Computed values

With DFT-PBEsol, we obtain for Al4PtSi2Sr (P4/mmm) a density of 5.04 g/cm³ and a states at Fermi level of 0.25 per eV per atom.
Calculations on PPt3Sr (P4mm) with DFT-r2SCAN yield a volume of 18.3 Å³ per atom.
With DFT-r2SCAN, we obtain for NaO3PbRb (C2/c) an electronic permittivity by r2SCAN of 3.56.
With DFT-r2SCAN, we obtain for Rb3(CO3)F (R-3c) an electronic permittivity of 2.27, a lowest optical vibration at Γ of 43 cm⁻¹ and a highest vibration at Γ, with the longitudinal shift of 1440 cm⁻¹.
Calculations on N4ReSr3 (Fmm2) with DFT-r2SCAN yield an energy of formation of -0.83 eV per atom.
Calculations on BiCaTe2 (P4/mmm) with DFT-r2SCAN yield a net moment of 0.00 μB per atom.
Calculations on BrClSn (Pnma) with r2SCAN+rVV10 with independent particles and HSE06's gap, at long wavelengths yield a long-wave birefringence by independent particles of 0.097 and a long-wave refractive index by independent particles of 2.34.
Calculations on ordered Cs0.5K1.5Se (Pn-3m) with r2SCAN, of the electrons alone, at long wavelengths yield a birefringence of 0.000 and a refractive index of 1.783.
With r2SCAN+rVV10, we obtain for S4TiTl4 (P21/c) a net moment of 0.00 μB per atom.
Calculations on CrSiZr (Pnma) with DFT-r2SCAN yield a largest atomic moment of 2.72 μB, a magnetisation of 0.00 T, a size of the spin polarisation at Fermi level of 0.0 % and a lead of parallel spins over the best other order of -217 meV per magnetic atom.
With DFT-r2SCAN, we obtain for Ac2CuRbS3Se (Cmcm) a density of 5.43 g/cm³, an energy above competing phases of 15 meV/atom and a cohesive energy of 4.78 eV/atom.
Calculations on AcCaIr3Ru (R3m) with DFT-PBE yield a volume of 19.4 Å³ per atom.
Calculations on F3Sb (Aea2) with a switching path (energies and Berry phases in r2SCAN) yield an ideal switching field of 19.2 MV/cm.
Calculations on BaLiPb3 (I4mm) with DFT-r2SCAN yield a volume of 31.1 Å³ per atom.
Calculations on AgIPbTe (P3m1) with DFT-r2SCAN yield a net moment of 0.00 μB per atom.
Calculations on C11b PdZr2 with phonons alone in r2SCAN, at 300 K yield a mean free path of electrons at 300 K of 7.5 nm.